Calculated properties

| Compound | Space group | Case | Functional | Remark | Result |
|---|---|---|---|---|---|
| VPd$_{2}$NiGe$_{2}$(100) surface | P2$_{1}$/m | 18.6 Å thick | r2SCAN meta-GGA | - | work function 4.60 eV |
| NbS$_{2}$ (niobium disulfide) | R3m | 2D slab, 1-layer slab | MACE-MPA-0 (machine-learned potential) | doubtful: it includes the strain energy of another functional's geometry | ΔH$_{f}$ -0.99 eV per atom |